Calculations on an O atom (bonded to 2 Al at 1.73 to 1.75 Å with an angle of 98°; 1.6 Å from the defect's centre; 2.7 Å into the amorphous Al2O3 from the interface) at an O vacancy (charge +2; 1.2 Å into the amorphous Al2O3 from the interface) in a stack of amorphous Al2O3 on amorphous InGa3Zn2O8 with HSE06 ΔSCF (remark: atoms' shifts narrowly missed their lab check; one small model of the interface; includes a wider rearrangement of the stack; atoms move off their sites) yield an O 1s core-level shift relative to the same atom in the defect-free structure of 0.73 eV.
With HSE06 ΔSCF on r2SCAN+rVV10 geometries, we obtain for an O atom (bonded to C, and to Al of the surface; O-C 1.21 Å, O-surface Al 1.87 Å; one of 2 alike) of intact adsorbed Mo(CO)6 on bare AlN(10-10) surface (θ = 1.08 nm⁻²) (remark: not checked against measurements; a bond of the surface opens) a shift in O 1s binding energy from O bonded to C in gaseous hexacarbonylmolybdenum of -1.81 eV.